Within ωB97X-D3(BJ), the transition structure for formation of MoH₂(O)₂ and SiH₃I via gas-phase ligand exchange of MoH(O)₂I with SiH₄ (singlet-state reaction) is found to have a r(Mo–I) for the bond being broken of 2.72 Å, a Mo-I Mayer bond order (breaking bond) of 0.72, a r(Si–H) for the bond being broken of 1.71 Å, a Si-H Mayer bond order (breaking bond) of 0.38, a Mo···H separation in the nascent bond of 1.79 Å and a Mayer bond order between the bond-forming Mo and H atoms of 0.52.